compound & symmetry & case & functional & remark & formation energy [eV per atom] & experiment \\
\hline
NaSr3Sb2H & Immm & - & SevenNet-0 (machine-learned potential) & - & -0.89 & - \\
NaCNS & Pnma & - & hybrid DFT (HSE06) & - & -0.38 & formation enthalpy -175 kJ/mol (298 K) \\
CoGaSn & Ima2 & - & DFT (PBEsol) & - & -0.18 & - \\
PtGaSi & P4/nmm & - & DFT (LDA) & doubtful: it includes the strain energy of another functional's geometry & -0.58 & - \\
tetragonal SrPtAs & I41md & - & DFT (r2SCAN) & - & -1.17 & - \\
triclinic BiSe2Cl4 & P-1 & - & rev-vdW-DF2 & - & -0.73 & - \\
trigonal HgZn3S3Te & P3m1 & - & r²SCAN+SOC & doubtful: it includes the strain energy of another functional's geometry & -0.63 & - \\
MoPt8 & I4/mmm & - & SCAN+rVV10 & doubtful: it includes the strain energy of another functional's geometry & -0.22 & - \\
orthorhombic SrMgGe3 & Cmcm & - & optB88-vdW & doubtful: it includes the strain energy of another functional's geometry & -0.40 & - \\
tetragonal V3Rh2Pt & P4/mmm & - & PET-MAD-S 1.6 (machine-learned potential) & - & -0.46 & - \\
cubic Ag3AuSn4Sb4 & P-43m & - & optB88-vdW & - & 0.11 & - \\
cubic AgInSn & F-43m & - & WC & - & 0.01 & - \\
rhombohedral NbMo6 & R-3m & - & MACE-MPA-0 (machine-learned potential) & - & -0.06 & - \\
orthorhombic Zr3Hf2TiGe2P & Amm2 & - & LAK & doubtful: it includes the strain energy of another functional's geometry & -0.88 & - \\
HfTaSnSe6 & Cm & sheet, 1 layer & HSE06+D3(BJ) & doubtful: it includes the strain energy of another functional's geometry & -0.75 & - \\
Hf4RhPd & Cmmm & - & DFT (LDA) & doubtful: it includes the strain energy of another functional's geometry & -0.58 & - \\